Relaxed structures from a DFT study of AlCl3 adsorbed on Al/Ir-terminated IrAl(110) precovered with 9.8 F per nm²

They can include metastable forms and reference structures, such as a clean host or a free molecule. Learned potentials proposed many of the starting structures, and made any amorphous part.

A slab (Al33Cl3F10Ir32), relaxed in rev-vdW-DF2 with the first 32 atoms held:
78
Lattice="10.4141 0 0 -3.4714 9.8185 0 0 0 27.5" pbc="T T F"
Ir 0.868 1.227 6
Al 3.471 1.227 6
Ir 6.075 1.227 6
Al 8.678 1.227 6
Al 0 3.682 6
Ir 2.603 3.682 6
Al 5.207 3.682 6
Ir 7.81 3.682 6
Ir -0.868 6.136 6
Al 1.736 6.136 6
Ir 4.339 6.136 6
Al 6.943 6.136 6
Al -1.736 8.591 6
Ir 0.868 8.591 6
Al 3.471 8.591 6
Ir 6.075 8.591 6
Al 0 0 8.126
Ir 2.603 0 8.126
Al 5.207 0 8.126
Ir 7.81 0 8.126
Ir -0.868 2.455 8.126
Al 1.736 2.455 8.126
Ir 4.339 2.455 8.126
Al 6.943 2.455 8.126
Al -1.736 4.909 8.126
Ir 0.868 4.909 8.126
Al 3.471 4.909 8.126
Ir 6.075 4.909 8.126
Ir -2.603 7.364 8.126
Al 0 7.364 8.126
Ir 2.603 7.364 8.126
Al 5.207 7.364 8.126
Ir 0.876 1.207 10.164
Al 3.457 1.233 10.155
Al 8.696 1.224 10.191
Al 0.006 3.661 10.203
Ir 2.596 3.708 10.165
Al 5.19 3.729 10.238
Al 1.746 6.113 10.211
Ir 4.33 6.164 10.205
Ir 6.091 8.568 10.187
Ir 6.079 1.231 10.298
Ir 7.808 3.692 10.278
Ir -0.905 6.145 10.283
Al 6.92 6.158 10.315
Al -1.777 8.601 10.269
Ir 0.894 8.579 10.264
Al 3.476 8.577 10.276
Ir 2.541 0.169 12.144
Ir -0.662 2.287 12.144
Ir 4.149 2.54 12.131
Ir 0.957 4.763 12.114
Ir 2.523 7.27 12.225
Ir 4.581 9.756 12.173
Ir 5.904 4.965 12.31
Al -0.224 7.454 12.41
Ir 7.649 7.54 12.388
Al 5.421 0.018 12.549
Al 6.904 2.537 12.486
Al 8.517 4.889 12.533
Al 5.09 7.348 12.669
Al 0.148 0.177 13.225
Al 1.742 2.518 13.201
F 6.482 1.268 13.731
F 8.159 3.269 13.665
Al 3.707 4.47 13.665
F -0.673 5.25 13.749
F 4.234 0.116 13.832
F 0.751 7.44 13.835
F 3.017 6.014 14.056
F 1.249 1.274 14.444
F 2.526 3.495 14.643
F 4.982 7.478 14.603
Cl 5.656 4.49 14.837
Cl -2.346 7.24 14.923
F 6.29 9.685 14.958
Al 6.207 8.092 15.658
Cl 5.823 7.967 17.688

A slab (Al33Cl3F10Ir32), relaxed in rev-vdW-DF2 with the first 32 atoms held:
78
Lattice="10.4141 0 0 -3.4714 9.8185 0 0 0 27.5" pbc="T T F"
Ir 0.868 1.227 6
Al 3.471 1.227 6
Ir 6.075 1.227 6
Al 8.678 1.227 6
Al 0 3.682 6
Ir 2.603 3.682 6
Al 5.207 3.682 6
Ir 7.81 3.682 6
Ir -0.868 6.136 6
Al 1.736 6.136 6
Ir 4.339 6.136 6
Al 6.943 6.136 6
Al -1.736 8.591 6
Ir 0.868 8.591 6
Al 3.471 8.591 6
Ir 6.075 8.591 6
Al 0 0 8.126
Ir 2.603 0 8.126
Al 5.207 0 8.126
Ir 7.81 0 8.126
Ir -0.868 2.455 8.126
Al 1.736 2.455 8.126
Ir 4.339 2.455 8.126
Al 6.943 2.455 8.126
Al -1.736 4.909 8.126
Ir 0.868 4.909 8.126
Al 3.471 4.909 8.126
Ir 6.075 4.909 8.126
Ir -2.603 7.364 8.126
Al 0 7.364 8.126
Ir 2.603 7.364 8.126
Al 5.207 7.364 8.126
Ir 0.858 1.236 10.167
Ir 6.053 1.212 10.224
Al 8.637 1.19 10.239
Ir 2.584 3.704 10.184
Al 5.202 3.684 10.204
Ir 7.834 3.666 10.198
Al 1.764 6.132 10.205
Ir 4.342 6.123 10.211
Al 6.946 6.138 10.232
Al 3.475 8.601 10.201
Ir 6.094 8.562 10.17
Al 3.445 1.241 10.261
Al 0.004 3.681 10.29
Ir -0.849 6.136 10.275
Al -1.737 8.626 10.272
Ir 0.845 8.613 10.276
Ir 2.708 7.337 12.115
Ir 9.615 2.234 12.161
Ir 4.324 2.622 12.234
Ir 6.178 4.753 12.176
Ir 0.921 5.038 12.206
Ir 7.704 7.449 12.215
Ir 4.516 9.581 12.19
Ir 2.432 0.176 12.294
Al 5.197 0.218 12.543
Al 8.639 4.816 12.501
Al 1.727 2.584 12.57
Al 5.218 7.115 12.611
Al 0.026 7.55 12.573
Al 6.908 9.722 13.052
F 1.368 8.51 13.65
Al 6.483 2.685 13.7
F -0.836 4.817 13.95
F 2.455 5.016 13.911
F -1.042 7.297 13.928
F 6.215 0.878 14.006
F 8.185 2.551 13.999
Al 4.055 4.231 14.162
F 4.811 5.907 14.199
F 1.208 2.692 14.439
Cl 2.934 0.285 15.002
F 5.712 3.543 15.054
Cl 6.416 9.723 15.166
F 3.341 3.421 15.688
Al 2.123 2.134 15.806
Cl 1.308 2.124 17.708

A slab (Al33Cl3F10Ir32), relaxed in rev-vdW-DF2 with the first 32 atoms held:
78
Lattice="10.4141 0 0 -3.4714 9.8185 0 0 0 27.5" pbc="T T F"
Ir 0.868 1.227 6
Al 3.471 1.227 6
Ir 6.075 1.227 6
Al 8.678 1.227 6
Al 0 3.682 6
Ir 2.603 3.682 6
Al 5.207 3.682 6
Ir 7.81 3.682 6
Ir -0.868 6.136 6
Al 1.736 6.136 6
Ir 4.339 6.136 6
Al 6.943 6.136 6
Al -1.736 8.591 6
Ir 0.868 8.591 6
Al 3.471 8.591 6
Ir 6.075 8.591 6
Al 0 0 8.126
Ir 2.603 0 8.126
Al 5.207 0 8.126
Ir 7.81 0 8.126
Ir -0.868 2.455 8.126
Al 1.736 2.455 8.126
Ir 4.339 2.455 8.126
Al 6.943 2.455 8.126
Al -1.736 4.909 8.126
Ir 0.868 4.909 8.126
Al 3.471 4.909 8.126
Ir 6.075 4.909 8.126
Ir -2.603 7.364 8.126
Al 0 7.364 8.126
Ir 2.603 7.364 8.126
Al 5.207 7.364 8.126
Ir 0.834 1.235 10.19
Al 3.483 1.245 10.174
Ir 6.106 1.235 10.242
Al 8.663 1.212 10.234
Al 0.012 3.674 10.184
Ir 2.587 3.706 10.207
Ir -0.868 6.134 10.23
Ir 4.317 6.144 10.223
Al 6.936 6.12 10.238
Al 1.718 6.155 10.216
Al -1.718 8.603 10.218
Ir 0.87 8.604 10.227
Ir 6.041 8.6 10.192
Al 5.181 3.692 10.29
Ir 7.814 3.685 10.263
Al 3.426 8.61 10.326
Ir 2.582 0.165 12.139
Ir -0.841 2.48 12.113
Ir 0.846 4.863 12.118
Ir 4.094 2.421 12.227
Ir 7.761 7.426 12.229
Ir 6.011 5.011 12.315
Ir 2.407 7.403 12.265
Ir 4.423 9.815 12.3
Al 6.701 2.586 12.428
Al 5.136 7.41 12.353
Al 0.096 0.027 12.468
Al 3.469 4.847 12.574
Al 8.603 5.084 12.673
Al -0.163 7.442 12.789
F 7.068 1.503 13.75
F 4.692 0.801 13.809
F 8.614 3.662 13.758
F -0.399 5.802 13.807
F 0.304 1.327 13.907
Al 2.043 2.04 13.936
F 3.201 5.952 13.932
F 1.526 3.717 13.959
Al 1.746 8.996 14.136
F 0.092 8.31 14.403
Al 7.176 7.32 14.592
Cl 5.162 8.623 14.563
Cl 6.205 5.258 14.824
F 2.569 1.605 15.445
F 2.514 8.896 15.597
Cl -2.386 7.856 16.425

A slab (Al33Cl3F10Ir32), relaxed in rev-vdW-DF2 with the first 32 atoms held:
78
Lattice="10.4141 0 0 -3.4714 9.8185 0 0 0 27.5" pbc="T T F"
Ir 0.868 1.227 6
Al 3.471 1.227 6
Ir 6.075 1.227 6
Al 8.678 1.227 6
Al 0 3.682 6
Ir 2.603 3.682 6
Al 5.207 3.682 6
Ir 7.81 3.682 6
Ir -0.868 6.136 6
Al 1.736 6.136 6
Ir 4.339 6.136 6
Al 6.943 6.136 6
Al -1.736 8.591 6
Ir 0.868 8.591 6
Al 3.471 8.591 6
Ir 6.075 8.591 6
Al 0 0 8.126
Ir 2.603 0 8.126
Al 5.207 0 8.126
Ir 7.81 0 8.126
Ir -0.868 2.455 8.126
Al 1.736 2.455 8.126
Ir 4.339 2.455 8.126
Al 6.943 2.455 8.126
Al -1.736 4.909 8.126
Ir 0.868 4.909 8.126
Al 3.471 4.909 8.126
Ir 6.075 4.909 8.126
Ir -2.603 7.364 8.126
Al 0 7.364 8.126
Ir 2.603 7.364 8.126
Al 5.207 7.364 8.126
Ir 0.835 1.231 10.171
Al 3.452 1.2 10.207
Ir 6.051 1.229 10.194
Al 8.675 1.221 10.229
Al 0.023 3.683 10.175
Ir 2.649 3.659 10.195
Ir 7.815 3.714 10.225
Al 1.746 6.133 10.193
Ir 4.358 6.134 10.227
Ir 0.845 8.586 10.234
Ir 6.058 8.585 10.225
Al 5.203 3.701 10.25
Al 6.94 6.144 10.299
Ir -0.89 6.151 10.269
Al -1.749 8.596 10.256
Al 3.44 8.619 10.299
Ir -0.758 2.484 12.13
Ir 1.006 4.775 12.094
Ir 7.716 0.135 12.249
Ir 2.392 0.21 12.193
Ir 4.309 2.366 12.153
Ir 2.495 7.36 12.197
Ir 6.015 4.899 12.311
Ir 7.73 7.48 12.304
Al 6.923 2.479 12.363
Al 5.134 7.394 12.497
Al 10.339 0.075 12.65
Al -1.726 5.079 12.628
Al -0.011 7.514 12.594
Al 3.457 4.823 12.757
Al 1.647 2.49 13.276
F -0.292 5.999 13.691
Al 2.108 9.345 13.846
F 8.726 3.796 13.851
F 9.273 0.045 14.045
F 5.061 1.209 13.967
F 3.15 3.368 13.99
F 3.078 5.996 14.019
F 0.282 8.768 13.965
F 5.027 7.485 14.358
F 0.982 2.047 14.759
Cl 6.002 4.651 14.843
Cl -2.443 7.565 14.852
F 2.716 8.909 15.332
Al 6.058 6.739 15.537
Cl 5.64 6.994 17.544

A slab (Al33Cl3F10Ir32), relaxed in rev-vdW-DF2 with the first 32 atoms held:
78
Lattice="10.4141 0 0 -3.4714 9.8185 0 0 0 27.5" pbc="T T F"
Ir 0.868 1.227 6
Al 3.471 1.227 6
Ir 6.075 1.227 6
Al 8.678 1.227 6
Al 0 3.682 6
Ir 2.603 3.682 6
Al 5.207 3.682 6
Ir 7.81 3.682 6
Ir -0.868 6.136 6
Al 1.736 6.136 6
Ir 4.339 6.136 6
Al 6.943 6.136 6
Al -1.736 8.591 6
Ir 0.868 8.591 6
Al 3.471 8.591 6
Ir 6.075 8.591 6
Al 0 0 8.126
Ir 2.603 0 8.126
Al 5.207 0 8.126
Ir 7.81 0 8.126
Ir -0.868 2.455 8.126
Al 1.736 2.455 8.126
Ir 4.339 2.455 8.126
Al 6.943 2.455 8.126
Al -1.736 4.909 8.126
Ir 0.868 4.909 8.126
Al 3.471 4.909 8.126
Ir 6.075 4.909 8.126
Ir -2.603 7.364 8.126
Al 0 7.364 8.126
Ir 2.603 7.364 8.126
Al 5.207 7.364 8.126
Ir 0.877 1.237 10.231
Al 3.488 1.248 10.178
Ir 6.096 1.227 10.19
Al 8.698 1.216 10.172
Ir 7.824 3.685 10.223
Ir -0.903 6.149 10.181
Ir 4.346 6.106 10.236
Al 1.721 6.152 10.174
Ir 0.83 8.613 10.196
Al 3.434 8.566 10.22
Ir 6.082 8.566 10.208
Al -0.011 3.66 10.271
Ir 2.609 3.7 10.288
Al 5.264 3.691 10.306
Al 6.952 6.135 10.3
Al -1.753 8.591 10.265
Ir 7.809 0.022 12.071
Ir 2.631 0.078 12.133
Ir 0.751 5.092 12.142
Ir 9.425 2.312 12.2
Ir 4.437 2.379 12.197
Ir 2.406 7.398 12.154
Ir 6.061 4.975 12.378
Ir -2.488 7.388 12.369
Al 5.204 7.369 12.396
Al 1.595 2.617 12.514
Al 8.682 4.822 12.478
Al 3.516 4.866 12.64
Al 1.777 9.788 12.686
Al -0.004 7.471 13.067
F 1.774 1.367 13.758
F 7.841 2.556 13.848
F 2.424 3.825 13.753
F 3.385 6.201 13.837
F 0.458 9.186 13.926
F 9.827 0.743 14.033
Al 6.127 2.313 14.03
Al 6.925 8.946 13.984
F 5.227 8.218 14.056
F 6.307 0.468 14.157
F -1.594 4.807 14.324
Al -2.239 6.481 14.682
Cl 6.162 5.391 14.893
Cl -0.074 6.826 15.401
F 5.509 2.618 15.547
Cl -2.925 8.315 16.074

A slab (Al33Cl3F10Ir32), relaxed in rev-vdW-DF2 with the first 32 atoms held:
78
Lattice="10.4141 0 0 -3.4714 9.8185 0 0 0 27.5" pbc="T T F"
Ir 0.868 1.227 6
Al 3.471 1.227 6
Ir 6.075 1.227 6
Al 8.678 1.227 6
Al 0 3.682 6
Ir 2.603 3.682 6
Al 5.207 3.682 6
Ir 7.81 3.682 6
Ir -0.868 6.136 6
Al 1.736 6.136 6
Ir 4.339 6.136 6
Al 6.943 6.136 6
Al -1.736 8.591 6
Ir 0.868 8.591 6
Al 3.471 8.591 6
Ir 6.075 8.591 6
Al 0 0 8.126
Ir 2.603 0 8.126
Al 5.207 0 8.126
Ir 7.81 0 8.126
Ir -0.868 2.455 8.126
Al 1.736 2.455 8.126
Ir 4.339 2.455 8.126
Al 6.943 2.455 8.126
Al -1.736 4.909 8.126
Ir 0.868 4.909 8.126
Al 3.471 4.909 8.126
Ir 6.075 4.909 8.126
Ir -2.603 7.364 8.126
Al 0 7.364 8.126
Ir 2.603 7.364 8.126
Al 5.207 7.364 8.126
Ir 0.838 1.232 10.184
Al 3.494 1.217 10.229
Al 8.67 1.217 10.21
Ir 6.049 1.267 10.229
Al -0.025 3.698 10.245
Ir 2.582 3.715 10.178
Ir 7.8 3.681 10.217
Ir -0.874 6.143 10.193
Al 1.757 6.137 10.218
Al 6.937 6.141 10.239
Ir 4.344 6.163 10.227
Ir 0.842 8.598 10.215
Al 3.444 8.601 10.241
Al 5.181 3.7 10.265
Al -1.729 8.602 10.252
Ir 6.078 8.587 10.251
Ir 7.651 0.083 12.185
Ir 2.413 0.206 12.18
Ir 9.389 2.461 12.191
Ir 4.052 2.654 12.216
Ir 5.977 4.963 12.227
Ir 0.772 5.082 12.187
Ir 7.776 7.411 12.215
Ir 2.398 7.484 12.198
Al 1.568 2.609 12.352
Al 8.663 4.897 12.486
Al 5.094 7.281 12.623
Al 6.701 2.337 12.681
Al 0.004 7.647 12.827
Al 6.834 9.729 12.755
Al 3.905 4.673 13.831
F 5.536 8.658 13.813
Al 2.171 9.544 13.78
F 5.349 1.565 13.865
F 6.955 3.637 13.871
F 3.817 6.547 13.895
F 0.348 9.263 13.937
F -0.139 1.163 13.992
F -1.209 7.16 14.016
F 2.075 4.666 14.355
Cl -0.946 4.296 15.018
F 4.527 4.288 15.323
F 2.844 9.252 15.269
Al 1.035 4.777 15.881
Cl 1.175 6.805 16.38
Cl 1.639 3.197 17.097

A slab (Al33Cl3F10Ir32), relaxed in rev-vdW-DF2 with the first 32 atoms held:
78
Lattice="10.4141 0 0 -3.4714 9.8185 0 0 0 27.5" pbc="T T F"
Ir 0.868 1.227 6
Al 3.471 1.227 6
Ir 6.075 1.227 6
Al 8.678 1.227 6
Al 0 3.682 6
Ir 2.604 3.682 6
Al 5.207 3.682 6
Ir 7.81 3.682 6
Ir -0.868 6.136 6
Al 1.736 6.136 6
Ir 4.339 6.136 6
Al 6.943 6.136 6
Al -1.736 8.591 6
Ir 0.868 8.591 6
Al 3.471 8.591 6
Ir 6.075 8.591 6
Al 0 0 8.126
Ir 2.604 0 8.126
Al 5.207 0 8.126
Ir 7.81 0 8.126
Ir -0.868 2.455 8.126
Al 1.736 2.455 8.126
Ir 4.339 2.455 8.126
Al 6.943 2.455 8.126
Al -1.736 4.909 8.126
Ir 0.868 4.909 8.126
Al 3.471 4.909 8.126
Ir 6.075 4.909 8.126
Ir -2.604 7.364 8.126
Al 0 7.364 8.126
Ir 2.604 7.364 8.126
Al 5.207 7.364 8.126
Ir 0.855 1.228 10.167
Al 3.491 1.224 10.247
Al 8.675 1.225 10.21
Ir 6.051 1.268 10.228
Ir 2.582 3.706 10.184
Al 5.184 3.71 10.241
Ir 7.8 3.684 10.23
Ir -0.864 6.133 10.194
Al 1.764 6.133 10.238
Al 6.944 6.14 10.228
Ir 4.343 6.171 10.226
Al -1.729 8.589 10.228
Ir 0.843 8.601 10.221
Al 3.443 8.608 10.229
Ir 6.08 8.572 10.242
Al 0.01 3.68 10.253
Ir 7.666 0.076 12.184
Ir 2.398 0.157 12.165
Ir 9.551 2.384 12.193
Ir 4.048 2.711 12.19
Ir 0.81 5.028 12.197
Ir 5.983 4.971 12.201
Ir -2.61 7.385 12.199
Ir 2.441 7.507 12.203
Al 8.677 4.855 12.444
Al 6.835 9.781 12.513
Al 6.7 2.313 12.628
Al 5.164 7.329 12.618
Al 0.065 7.638 12.844
Al 1.616 2.527 12.863
F 7.119 3.611 13.774
F 5.718 8.781 13.777
Al 2.194 9.576 13.802
F 5.379 1.595 13.862
Al 3.987 4.75 13.862
F 3.968 6.65 13.927
F 0.376 9.261 13.939
F -1.207 7.134 13.966
F 1.558 2.324 14.546
F 2.234 4.863 14.476
Cl -0.824 4.25 14.873
F 4.72 4.322 15.291
F 2.903 9.296 15.276
Al 1.081 4.894 15.891
Cl 0.948 6.974 16.2
Cl 1.586 3.656 17.476

A slab (Al33Cl3F10Ir32), relaxed in rev-vdW-DF2 with the first 32 atoms held:
78
Lattice="10.4141 0 0 -3.4714 9.8185 0 0 0 27.5" pbc="T T F"
Ir 0.868 1.227 6
Al 3.471 1.227 6
Ir 6.075 1.227 6
Al 8.678 1.227 6
Al 0 3.682 6
Ir 2.603 3.682 6
Al 5.207 3.682 6
Ir 7.81 3.682 6
Ir -0.868 6.136 6
Al 1.736 6.136 6
Ir 4.339 6.136 6
Al 6.943 6.136 6
Al -1.736 8.591 6
Ir 0.868 8.591 6
Al 3.471 8.591 6
Ir 6.075 8.591 6
Al 0 0 8.126
Ir 2.603 0 8.126
Al 5.207 0 8.126
Ir 7.81 0 8.126
Ir -0.868 2.455 8.126
Al 1.736 2.455 8.126
Ir 4.339 2.455 8.126
Al 6.943 2.455 8.126
Al -1.736 4.909 8.126
Ir 0.868 4.909 8.126
Al 3.471 4.909 8.126
Ir 6.075 4.909 8.126
Ir -2.603 7.364 8.126
Al 0 7.364 8.126
Ir 2.603 7.364 8.126
Al 5.207 7.364 8.126
Ir 0.873 1.227 10.187
Al 3.479 1.238 10.214
Ir 6.063 1.244 10.224
Al 8.698 1.193 10.155
Al 0.013 3.688 10.222
Ir 2.584 3.716 10.199
Ir 7.792 3.686 10.238
Ir -0.896 6.146 10.2
Al 1.725 6.142 10.231
Ir 4.324 6.151 10.221
Ir 0.859 8.613 10.194
Ir 6.079 8.56 10.227
Al 5.194 3.681 10.268
Al 6.933 6.135 10.267
Al -1.773 8.62 10.284
Al 3.439 8.611 10.309
Ir -0.797 2.36 12.078
Ir 2.498 0.16 12.214
Ir 7.76 0.182 12.17
Ir 4.044 2.568 12.205
Ir 0.662 5.011 12.194
Ir 2.426 7.42 12.246
Ir 5.944 4.988 12.275
Ir 7.737 7.414 12.313
Al -0.066 7.51 12.359
Al 6.738 2.488 12.637
Al 8.552 4.821 12.554
Al 3.381 4.946 12.591
Al 5.147 7.516 12.557
Al 1.595 2.446 13.107
F 8.12 3.27 13.728
Al -2.966 9.619 13.786
Al 2.267 9.634 13.802
F 9.237 0.296 13.886
F 3.139 6.056 13.947
F 5.662 1.735 13.975
F 0.497 9.558 13.964
F 1.554 3.947 14.057
F 5.214 7.614 14.424
F 1.083 1.379 14.565
Cl -1.707 6.357 14.579
Cl 5.889 4.862 14.754
F -3.061 8.671 15.321
F 2.891 9.208 15.286
Al 6.562 6.993 15.419
Cl 6.36 6.78 17.484

A slab (Al33Cl3F10Ir32), relaxed in rev-vdW-DF2 with the first 32 atoms held:
78
Lattice="10.4141 0 0 -3.4714 9.8185 0 0 0 27.5" pbc="T T F"
Ir 0.868 1.227 6
Al 3.471 1.227 6
Ir 6.075 1.227 6
Al 8.678 1.227 6
Al 0 3.682 6
Ir 2.603 3.682 6
Al 5.207 3.682 6
Ir 7.81 3.682 6
Ir -0.868 6.136 6
Al 1.736 6.136 6
Ir 4.339 6.136 6
Al 6.943 6.136 6
Al -1.736 8.591 6
Ir 0.868 8.591 6
Al 3.471 8.591 6
Ir 6.075 8.591 6
Al 0 0 8.126
Ir 2.603 0 8.126
Al 5.207 0 8.126
Ir 7.81 0 8.126
Ir -0.868 2.455 8.126
Al 1.736 2.455 8.126
Ir 4.339 2.455 8.126
Al 6.943 2.455 8.126
Al -1.736 4.909 8.126
Ir 0.868 4.909 8.126
Al 3.471 4.909 8.126
Ir 6.075 4.909 8.126
Ir -2.603 7.364 8.126
Al 0 7.364 8.126
Ir 2.603 7.364 8.126
Al 5.207 7.364 8.126
Ir 0.847 1.25 10.182
Al 3.494 1.209 10.219
Al 8.665 1.239 10.241
Ir 6.075 1.254 10.231
Al 0.007 3.697 10.246
Ir 2.581 3.689 10.214
Ir 7.795 3.675 10.213
Al 1.755 6.115 10.225
Al 6.929 6.148 10.243
Ir -0.89 6.159 10.182
Ir 4.338 6.164 10.231
Al -1.727 8.604 10.245
Ir 0.846 8.598 10.212
Ir 6.061 8.582 10.212
Al 5.181 3.697 10.255
Al 3.445 8.605 10.257
Ir 7.691 0.046 12.233
Ir 2.41 0.221 12.181
Ir 4.121 2.564 12.194
Ir 9.452 2.555 12.211
Ir 5.95 4.958 12.232
Ir 0.66 5.132 12.188
Ir 2.379 7.475 12.197
Ir 7.721 7.464 12.215
Al 10.311 0.049 12.36
Al 8.566 4.956 12.373
Al 6.79 2.331 12.717
Al 5.048 7.238 12.723
Al 1.694 2.74 12.802
Al -0.045 7.648 12.811
Al 3.907 4.603 13.801
Al 2.169 9.518 13.8
F 5.416 1.537 13.914
F 7.078 3.651 13.894
F 2.066 4.314 13.928
F 3.661 6.437 13.908
F 5.333 8.549 13.905
F 0.329 9.253 13.925
F 0.506 2.142 13.987
F -1.235 7.124 14.018
F 4.409 4.197 15.333
F 2.666 9.088 15.328
Cl -0.618 4.652 16.067
Cl 1.936 2.299 17.036
Al 0.358 3.548 17.556
Cl -0.266 3.737 19.526

A slab (Al32F10Ir32), relaxed in rev-vdW-DF2 with the first 32 atoms held:
74
Lattice="10.4141 0 0 -3.4714 9.8185 0 0 0 27.5" pbc="T T F"
Ir 0.868 1.227 6
Al 3.471 1.227 6
Ir 6.075 1.227 6
Al 8.678 1.227 6
Al 0 3.682 6
Ir 2.603 3.682 6
Al 5.207 3.682 6
Ir 7.81 3.682 6
Ir -0.868 6.136 6
Al 1.736 6.136 6
Ir 4.339 6.136 6
Al 6.943 6.136 6
Al -1.736 8.591 6
Ir 0.868 8.591 6
Al 3.471 8.591 6
Ir 6.075 8.591 6
Al 0 0 8.126
Ir 2.603 0 8.126
Al 5.207 0 8.126
Ir 7.81 0 8.126
Ir -0.868 2.455 8.126
Al 1.736 2.455 8.126
Ir 4.339 2.455 8.126
Al 6.943 2.455 8.126
Al -1.736 4.909 8.126
Ir 0.868 4.909 8.126
Al 3.471 4.909 8.126
Ir 6.075 4.909 8.126
Ir -2.603 7.364 8.126
Al 0 7.364 8.126
Ir 2.603 7.364 8.126
Al 5.207 7.364 8.126
Ir 0.876 1.216 10.214
Al 3.495 1.24 10.227
Ir 6.059 1.249 10.223
Al 8.711 1.188 10.155
Ir 2.553 3.724 10.216
Al 5.188 3.677 10.215
Ir 7.819 3.667 10.221
Ir -0.877 6.132 10.193
Al 6.949 6.136 10.198
Al 1.73 6.151 10.228
Ir 4.306 6.159 10.236
Ir 0.842 8.616 10.193
Ir 6.069 8.556 10.231
Al -0.009 3.677 10.286
Al -1.766 8.61 10.309
Al 3.454 8.618 10.261
Ir 5.948 4.997 12.128
Ir 2.502 0.165 12.23
Ir 7.746 0.155 12.172
Ir 9.408 2.349 12.16
Ir 4.101 2.639 12.179
Ir -2.53 7.206 12.228
Ir 2.416 7.529 12.211
Ir 0.728 5.08 12.251
Al -0.063 7.543 12.447
Al 8.637 4.791 12.532
Al 6.746 2.504 12.635
Al 1.595 2.575 12.641
Al 5.123 7.502 12.607
Al 3.466 5.061 12.777
F 7.471 3.872 13.814
F 3.97 6.613 13.841
F 6.392 7.903 13.784
Al 2.251 9.663 13.791
F 9.616 0.733 13.922
F 5.664 1.761 13.967
F 2.205 4.692 13.986
F 0.484 9.62 13.967
Al 0.889 0.347 14.16
F 1.301 2.13 14.415
F 2.93 9.21 15.244
F -2.21 9.318 15.529
